We ran PBEsol on substitutional Mo on W sites at the (103)[010] symmetric tilt grain boundary of C11b-WSi₂ (1 solute atom per 1.00 nm²) (remark: not checked against measurements) and found that its energy change on moving the solute from a substitutional site in bulk WSi₂ to the most stable segregation site is -0.03 eV. When Cu replacing Si at the coincidence heterointerface of the tetragonal polymorph of WSi₂, (110) face, and the Ti-terminated (111) face of TiN (substituting on the most compressed Si site, one solute atom per 0.71 nm², matched at 4:9 surface cells, rotated by 0.2°, TiN strained by 1.2% and 0.4%) is calculated with r2SCAN (remark: not checked against measurements; an idealized interface, with no sites tried inside the TiN), the E_seg relative to a substitutional site in bulk WSi₂ (negative if bound) is 0.01 eV. We ran r2SCAN on substitutional Cu on W sites at the WSi₂(110)/TaN(0001) interface (tetragonal WSi₂, Ta-terminated WC-type TaN) (one solute per 0.71 nm² of interface, lattice-matched at 4:9 surface cells with a 0.2° twist, mismatch strain of 3.1% and 2.3% taken up by TaN) (remark: not checked against measurements; an idealized interface, with no sites tried inside the TaN) and found that its energy change on moving the solute from a substitutional site in bulk WSi₂ to the most stable segregation site is -2.44 eV.